DFT results

formula  symmetry  theory  remark  result
Ti2InC  P63/mmc, hexagonal  linear response in r2SCAN  -  electron-phonon coupling λ 0.134
Nb3Zn3N  Fd-3m, cubic  r2SCAN  -  resistivity times mean free path 22.7 10⁻¹⁶ Ω m²; resistivity times mean free path, along the best axis 22.7 10⁻¹⁶ Ω m²; resistivity times mean free path, along the worst axis 22.7 10⁻¹⁶ Ω m²; spin polarisation of the current, negative for the minority spin 0.00 %
Gd2HgO4  P-3m1  r2SCAN  -  energy of formation -2.81 eV per atom
spinel Y2CdS4  -  r2SCAN  -  mean electron mass 0.28 electron masses
BaCuVO3(PO4)  Pnma, orthorhombic  r2SCAN+U  -  bulk modulus 90 GPa
CaHg3  P63/mmc, hexagonal  r2SCAN+rVV10  -  volume 23.8 Å³ per atom
Sc6Fe2Al  Immm  r2SCAN, for the best-conducting or the mean polarisation  above a zero of ε1 at 0.72 eV that is too damped to count  energy of the lowest plasmon for the best-conducting or the mean polarisation 13.62 eV
HgIn4Te2Se  P2/m, monoclinic  HSEsol  -  net moment 0.00 μB per atom
Sr4Cu2O7  P21/c  derived from AMSET without the carriers' screening of phonons (r2SCAN's bands fitted to HSE06's, with spin-orbit coupling), and from the phonons' Boltzmann equation (r2SCAN+U)  -  peak figure of merit with electrons at 600 K for the lattice scaled from 300 K 0.0325
CuHg2InS4  Pmn21, orthorhombic  r2SCAN  -  volume 23.5 Å³ per atom
Au2SbS2  C2/m, monoclinic  a photodiode's simulation (drift-diffusion, with HSE06's gap and carriers and r2SCAN's spectrum)  for evenly absorbed light, since the calculation absorbs none  photodiode bandwidth 2.34 GHz; saturation current density 338.1 A/cm²
SrCu2Sb2  I4/mmm, tetragonal  r2SCAN  -  net moment 0.00 μB per atom